First-principles data

According to r2SCAN+U, Ag5Cr2F12 (space group C2/m) has a K/μ of 4.83, a longitudinal elastic wave velocity (v_l) of 3.77 km s⁻¹, a transverse wave speed c_T of 1.52 km s⁻¹, an average elastic wave velocity v_m of 1.72 km s⁻¹, a θ_D of 211 K and a κ_min of 0.64 W m-1 K-1.
At the DFT-r2SCAN level, ScZrCS (space group P-6m2) shows a mean atoms-in-molecules (AIM) basin volume for Sc of 9.8 Å3, a mean atoms-in-molecules (AIM) basin volume for Zr of 12.6 Å3, a mean atoms-in-molecules (AIM) basin volume for C of 16.6 Å3 and a mean atoms-in-molecules (AIM) basin volume for S of 22.5 Å3.
At the DFT-r2SCAN level, orthorhombic ZrRhPtCu (space group Pmmm, No. 47) shows a computed band gap with SOC of 0.00 eV.
According to r2SCAN shifted to the HSE06 gap, orthorhombic InOF (space group Fddd, No. 70) has an optical absorption edge at 1 μm⁻¹ (direct transitions only) of 3.44 eV, a computed energy difference ΔE (absorption onset minus band gap) of 0.32 eV, an optical absorption edge at 10 μm⁻¹ (direct transitions only) of 4.85 eV, a direct optical absorption coefficient α at λ = 589 nm of 0.00 per μm and a theoretical maximum power conversion efficiency of a 0.5 μm thick solar cell from direct absorption of 2.0 %.